Zr6AuSn2 (space group P31m), neutral tin antisite on the zirconium site (Sn(Zr)) (4-fold site), supercell size: 27 atoms, reference: pure elements / HSE06 (remark: doubtful: it includes the strain energy of another functional's geometry) / E_form 0.15 eV
In3GaP3Sb (space group Amm2), neutral phosphorus vacancy (V(P)) (next to 1 Ga and 3 In), supercell size: 32 atoms, reference: pure elements / HSE06 (remark: doubtful: it includes the strain energy of another functional's geometry) / E_form 2.88 eV
NbV2 (space group Fd-3m), neutral niobium antisite on the vanadium site (Nb(V)), Nb-rich case, periodic cell with 24 atoms / PET-MAD-S 1.6 (machine-learned potential) / E_form 0.45 eV
Mg3Y3PtSi2 (space group P-62m), neutral yttrium antisite on the magnesium site (Y(Mg)), supercell size: 27 atoms, reference: pure elements / PBEsol / E_form 0.38 eV
Mg4SnSiO8 (space group C2/m), neutral O interstitial, 28-atom cell, from the pure elements / optB88-vdW (remark: doubtful: it includes the strain energy of another functional's geometry) / E_form 1.39 eV
CdS (space group R3m), neutral cadmium vacancy (V(Cd)) (site 2 of 3), S-rich case, periodic cell with 24 atoms / r2SCAN+D3(BJ) / E_form 2.92 eV
KNaS (space group P4/nmm), neutral potassium antisite on the sodium site (K(Na)), supercell size: 24 atoms, reference: pure elements / r2SCAN / E_form 0.59 eV
In3Al3As2Sb4 (space group Cm), neutral aluminum vacancy (V(Al)) (next to 1 As and 3 Sb), supercell size: 36 atoms, reference: pure elements / r2SCAN (remark: doubtful) / E_form 1.89 eV